NaNbO(P₂O₇) (P2₁/c, No. 14), (001) face by r2SCAN -> ionization potential 7.5 eV
Cu₂ZnSiTe₃S (Cm, No. 8) by HSE06 -> computed smallest direct gap 1.30 eV, computed Eg (with SOC) 1.01 eV
Na3CuO2 (P42/mnm) by r2SCAN -> volume 17 A^3/atom
LaNbSi3 (P63/mmc) by PBEsol -> magnetic moment 0.0 μB/atom
NdMnO4 (I41/amd) by r²SCAN+U (remark: 4f moments left out) -> magnetic moment 0.0 μB/atom
ZnNiGe2O6 (C2/c) by r²SCAN+U -> phonon mean free path at 50% cumulative lattice thermal conductivity at 300 K (BTE, r2SCAN+U) 54.8 nm, relative weight of four-phonon processes in the scattering of heat-conducting phonons at 300 K (r2SCAN+U Boltzmann transport) 8.8 %
BaCu2SnS4 (P3121) by r²SCAN+rVV10 -> lattice thermal conductivity along the most conductive direction at 300 K (BTE, r2SCAN) 2.12 W/mK
NaNdFeWO₆ (P2₁, No. 4) by r2SCAN -> formation energy -2.5 eV atom⁻¹
Y₁₂Ni₆Zn (Im3̄, No. 204) by r2SCAN (remark: the magnetic order is undecided) -> maximum on-site magnetic moment 0.06 μB, volume magnetization μ0M 0.05 T, spin polarization ratio at the Fermi energy (absolute value) 3 %
kesterite Cu₂ZnGeS₄ by r²SCAN+rVV10 -> volume 18 A^3/atom
ZnWN2 (P63mc) by r²SCANh -> formation energy -0.4 eV atom⁻¹
MnAsO4 (P21/c) by HSE06, on the structure from r²SCAN+U, of the electrons alone, at long wavelengths -> double refraction 0.115, refractive index (RI) 1.954
Ca₂Al₃ (Fdd2, No. 43) by r2SCAN -> formation energy -0.3 eV atom⁻¹
Cu₂MgSiTeS₃ (Cm, No. 8) by r2SCAN -> a-axis lattice thermal conductivity at 300 K (r2SCAN, phonon BTE) 4.78 W/mK, lattice contribution to the thermal conductivity along b at 300 K (Boltzmann transport, r2SCAN meta-GGA) 4.77 W/mK, c-axis lattice thermal conductivity at 300 K from the Boltzmann transport equation with r2SCAN 4.44 W/mK, phonon MFP at 50% of cumulative κL at 300 K from the Boltzmann transport equation with r2SCAN 111.4 nm, directionally averaged lattice thermal conductivity κl at 300 K for a monoisotopic composition (Peierls–Boltzmann equation, r2SCAN) 4.58 W/mK, four-phonon scattering rate of heat-carrying phonons normalized to their total rate at 300 K (Boltzmann equation, r2SCAN functional) 11.7 %
MgCdSe2 (Pna21) by HSE06 -> computed smallest direct gap 2.58 eV, mass density 4.43 g/cc, energy relative to the most stable decomposition products 2 meV per atom
Hf₃SnO₈ (P2, No. 3) by Boltzmann equation in r²SCAN -> off-diagonal fraction κOD/κL at 300 K (BTE, r2SCAN) 2.68 %, lattice thermal conductivity anisotropy ratio κ_max/κ_min at 300 K (BTE, r2SCAN) 1.55, smallest principal value of the lattice thermal conductivity tensor at 300 K calculated with the r²SCAN functional 8.50 W/mK, r2SCAN Boltzmann-equation mean phonon linewidth relative to frequency at 300 K 1.28 %, r2SCAN BTE lattice thermal conductivity at 300 K, averaged over x, y and z 11.41 W/mK
CoMn2O4 (I41/amd), temperature: 300, mass of: Mn, mass: 300.0 by Boltzmann equation in r²SCAN+U, with Mn's mass set to 300 -> mean relative phonon linewidth at 300 K (BTE, r2SCAN+U, one element's mass changed) 1.04 %, coherence fraction κC/κL at 300 K (r2SCAN+U, BTE, one element's mass changed) 1.67 %, 4ph share of the total scattering rate of heat-carrying phonons at 300 K (r2SCAN+U phonon BTE, mass substitution on one element) 7.8 %, Λ50 at 300 K (phonon BTE, r2SCAN+U, mass of one element changed) 172.4 nm
Sc₄BiS₂ (R3̄m, No. 166) by r2SCAN -> bulk modulus B0 77 GPa
CaPbTeO₆ (P312, No. 149) by a fit to the RPA's screening (on r²SCAN's bands) -> screening wavenumber 1.38 Å⁻¹
Hf₃ZrN (P1̄, No. 2) by r2SCAN -> formation energy -0.8 eV atom⁻¹
SrZnOTe (P6₃mc, No. 186) by r²SCAN, from the elastic constants -> longitudinal elastic wave velocity of the polycrystalline aggregate 4.09 km/s, shear-wave speed in the polycrystal 2.27 km/s, elastic Debye temperature 263 K
L12 Ni₃In by r2SCAN -> bulk modulus B0 173 GPa
RbNaO (P4/nmm, No. 129) by r2SCAN -> magnetic moment 0.0 μB/atom
Ti₆TaRh₅ (Pmmm, No. 47), no spin by r2SCAN -> volume 15 A^3/atom